DFT results

4H-SiC, Bi substitutional on Si, 4H, hex. Si site, net charge +1, 1E+20 defects/cc, 300 K, relaxation-time approx., excl. free-carrier scattering by HSE06 (partly with r²SCAN force constants) + T-matrix and Boltzmann transport (remark: the same calculation in r2SCAN missed its lab check on dopants that give free carriers; the defect's scattering is probably a little low; from a small supercell, whose images affect the defect strongly) → phonon frequency (below which 50% of the heat is carried) 6.6 THz, phonon mean free path (below which 50% of the heat is carried) 80 nm